Calculations on Re3AlSi3B2 (Amm2, no. 38) with r²SCAN yield a crystal density of 10.97 g/cc, a signed distance to the hull of all other phases (positive above) of 376 meV atom⁻¹, an atomisation energy per atom of 5.92 eV/atom and a density of states at the Fermi level of 0.38 per eV per atom.

With r²SCAN, we obtain for Sr5Ca3Si4 (Pm) a formation energy per atom of -0.52 eV/atom.

Calculations on CsGe2SiP3 (Pmc2_1, no. 26) with r2SCAN, of the electrons alone, at long wavelengths yield a refractive index anisotropy (Δn) of 0.663 and a RI of 2.635.

Calculations on Na4Ag2Se3 (Immm) with HSE06 yield a formation energy per atom of -0.84 eV/atom.